Calculated properties

compound  symmetry  case  functional  remark  result
gamma-TiAl  P4/mmm  -  hybrid DFT (HSE06)  -  density of states within about 0.4 eV of the Fermi level 0.605 states/eV per atom
cubic IrPt₇ intermetallic  Fm-3m, #225  -  r2SCAN+SOC  -  density of states within about 0.4 eV of the Fermi level 1.357 states/eV per atom
monoclinic IrPt₄Pd₃ intermetallic  C2/m, #12  Au at the Pd position (Au_Pd) (next to 4 Pd and 8 Pt), substitution level 1/12  HISS  -  density of states within about 0.4 eV of the Fermi level 0.912 states/eV per atom
monoclinic In₃SbTe₆  Pm, #6  -  r2SCAN+D3(BJ)  -  density of states within about 0.4 eV of the Fermi level 0.244 states/eV per atom; energy of mixing from In2Te3 and Sb2Te3 in the R-3m structure -10.29 meV/atom
hexagonal ZrRhSn intermetallic  P-62c, #190  Ag at the Rh position (Ag_Rh) (9-fold site), substitution level 1/12  optB88-vdW  -  density of states within about 0.4 eV of the Fermi level 0.459 states/eV per atom
rhombohedral LaRhPd₂Al₄ intermetallic  R-3m, #166  -  DFT (r2SCAN)  -  density of states within about 0.4 eV of the Fermi level 0.446 states/eV per atom
Zr5Pb3P  P63/mcm  neutral Zr vacancy (8-fold site), 36-atom cell  BEEF-vdW  -  density of states within about 0.4 eV of the Fermi level 0.624 states/eV per atom
monoclinic Ge₂SiC  Pm, #6  neutral vacancy on the C sublattice (V_C) (site 1 of 3), supercell size: 24 atoms  GFN1-xTB (tight binding)  -  density of states within about 0.4 eV of the Fermi level 0.199 states/eV per atom
cubic Rh₇Ga intermetallic  Fm-3m, #225  In at the Ga position (In_Ga), substitution level 1/4  hybrid DFT (HSE06)  -  density of states within about 0.4 eV of the Fermi level 0.654 states/eV per atom
hexagonal Pd₂Ge  P-62m, #189  Al at the Pd position (Al_Pd) (4-fold site), dopant: Al, 16.7%  DFT-PBEsol  -  density of states within about 0.4 eV of the Fermi level 0.409 states/eV per atom
cubic UNi₄Al intermetallic  F-43m, #216  neutral Ni-on-Al antisite defect (Ni_Al), supercell size: 24 atoms  DFT-PBEsol  -  density of states within about 0.4 eV of the Fermi level 1.352 states/eV per atom
triclinic Sn₂S₃Te  P1, #1  Cl at the Te position (Cl_Te) (site 1 of 2), substitution level 1/4  DFT (r2SCAN)  -  density of states within about 0.4 eV of the Fermi level 0.198 states/eV per atom
PdNiCuGa  I-4m2  -  DFT-PBEsol  -  density of states within about 0.4 eV of the Fermi level 0.345 states/eV per atom
tetragonal MgPd₃Au₁₂ intermetallic  P4/mmm, #123  Zn at the Pd position (Zn_Pd) (site 2 of 2), substitution level 1/6  DFT-PBEsol  -  density of states within about 0.4 eV of the Fermi level 0.327 states/eV per atom
tetragonal thorium iron silicide ThFe₂Si₂  I4/mmm, #139  neutral vacancy on the Si sublattice (V_Si), supercell size: 25 atoms  DFT-PBEsol  -  density of states within about 0.4 eV of the Fermi level 0.809 states/eV per atom; spin polarisation near the Fermi level -13.56 %; net spin moment of the cell 3.709 μB; largest spin moment on one atom 1.089 μB
monoclinic MnFe₇Pd₆Ni₂ intermetallic  C2, #5  -  DFT (r2SCAN)  -  density of states within about 0.4 eV of the Fermi level 0.652 states/eV per atom; spin polarisation near the Fermi level -61.26 %; largest spin moment on one atom 3.929 μB
Nb2AlC MAX phase  P63/mmc  Ag substituting for Al, 1 in 8  r2SCAN+SOC  -  density of states within about 0.4 eV of the Fermi level 0.392 states/eV per atom
In3S4  Cmmm  -  WC  -  density of states within about 0.4 eV of the Fermi level 0.140 states/eV per atom
rhombohedral titanium tantalum carbide Ti₃TaC₂  R-3m, #166  B at the C position (B_C) (next to 6 Ti), substitution level 1/8  DFT (r2SCAN)  -  density of states within about 0.4 eV of the Fermi level 0.648 states/eV per atom
tetragonal Sc₄AgZn₅ intermetallic  P4/mmm, #123  neutral vacancy on the Zn sublattice (V_Zn) (site 2 of 3), supercell size: 40 atoms  DFT (r2SCAN)  -  density of states within about 0.4 eV of the Fermi level 0.673 states/eV per atom
tetragonal calcium lanthanum selenide CaLaSe₂  P4/mmm, #123  K at the La position (K_La), dopant: K, 25%  hybrid DFT (HSE06)  -  density of states within about 0.4 eV of the Fermi level 0.239 states/eV per atom
D019 Ti3In  P63/mmc  Pb substituting for In, 1 in 6  DFT-PBEsol  -  density of states within about 0.4 eV of the Fermi level 1.209 states/eV per atom
tetragonal scandium zirconium silicide ScZrSi  P4/nmm, #129  neutral Sc-on-Zr antisite defect (Sc_Zr), supercell size: 24 atoms  r2SCAN+SOC  -  density of states within about 0.4 eV of the Fermi level 0.684 states/eV per atom
Y2Ir3GaSi4  P-4m2  neutral Ga-on-Ir antisite (5-fold site), 30-atom cell  DFT (r2SCAN)  doubtful: the average over energy may be far from the value at the Fermi level itself, and can even change the other way  density of states within about 0.4 eV of the Fermi level 0.376 states/eV per atom
rhombohedral Au₈Al₃ intermetallic  R-3c, #167  Pb at the Al position (Pb_Al) (site 3 of 3), substitution level 1/12  vdW-DF-cx  -  density of states within about 0.4 eV of the Fermi level 0.215 states/eV per atom
tetragonal Zr₃NbAl₁₂ intermetallic  P4mm, #99  Sn at the Al position (Sn_Al) (site 2 of 8), substitution level 1/24  BEEF-vdW  -  density of states within about 0.4 eV of the Fermi level 0.340 states/eV per atom
trigonal Ti₃VC₂P₂  P3m1, #156  -  DFT (LDA)  -  density of states within about 0.4 eV of the Fermi level 0.477 states/eV per atom
orthorhombic PbSiGe₂  Amm2, #38  -  SCAN  -  density of states within about 0.4 eV of the Fermi level 0.096 states/eV per atom
tetragonal HfZrGe₂As₂  P4mm, #99  neutral Zr-on-Hf antisite defect (Zr_Hf), supercell size: 24 atoms  DFT (LDA)  -  density of states within about 0.4 eV of the Fermi level 0.343 states/eV per atom
tetragonal Ti₂Rh₂CoCuAl₂  P-4m2, #115  Pb at the Al position (Pb_Al), substitution level 1/8  DFT-PBEsol  -  density of states within about 0.4 eV of the Fermi level 0.632 states/eV per atom; spin polarisation near the Fermi level 12.06 %; net spin moment of the cell 5.096 μB; largest spin moment on one atom 1.095 μB
orthorhombic Ag₂Ga₂Te₃Se  Fmm2, #42  -  DFT (r2SCAN)  -  density of states within about 0.4 eV of the Fermi level 0.095 states/eV per atom; energy of mixing from AgGaTe2 and AgGaSe2 in the P-4m2 structure 9.095 meV/atom
tetragonal MgTiCu₄In₂ intermetallic  P4/mmm, #123  Sc at the Ti position (Sc_Ti), substitution level 1/4  DFT-PBEsol  -  density of states within about 0.4 eV of the Fermi level 0.347 states/eV per atom